Computed values

When In3Ga3Bi (R-3) is calculated with r2SCAN meta-GGA, the interband part of Im ε(ω) at a photon energy of 3 eV is 9.8 and the interband part of Im ε(ω) at a photon energy of 5 eV is 1.9.
We ran r2SCAN meta-GGA on intermetallic Nb6Mo5Zn (Immm, no. 71) and found that its interband part of Im ε(ω) at a photon energy of 0.5 eV is 104, its interband part of Im ε(ω) at a photon energy of 0.75 eV is 82, its interband part of Im ε(ω) at a photon energy of 1 eV is 61, its interband part of Im ε(ω) at a photon energy of 1.25 eV is 49, its interband part of Im ε(ω) at a photon energy of 1.5 eV is 40 and its interband part of Im ε(ω) at a photon energy of 2 eV is 31.
When intermetallic Ti4CuAu3 (P4mm, no. 99) is calculated with r2SCAN meta-GGA, the interband part of Im ε(ω) at a photon energy of 0.5 eV is 11, the interband part of Im ε(ω) at a photon energy of 0.75 eV is 30, the interband part of Im ε(ω) at a photon energy of 1 eV is 33, the interband part of Im ε(ω) at a photon energy of 1.25 eV is 27, the interband part of Im ε(ω) at a photon energy of 1.5 eV is 26 and the interband part of Im ε(ω) at a photon energy of 2 eV is 30.
When intermetallic Mg4Pt3Au (P4/mmm, no. 123) is calculated with r2SCAN meta-GGA, the interband part of Im ε(ω) at a photon energy of 0.5 eV is 88, the interband part of Im ε(ω) at a photon energy of 0.75 eV is 54, the interband part of Im ε(ω) at a photon energy of 1 eV is 30, the interband part of Im ε(ω) at a photon energy of 1.25 eV is 20, the interband part of Im ε(ω) at a photon energy of 1.5 eV is 17 and the interband part of Im ε(ω) at a photon energy of 2 eV is 16.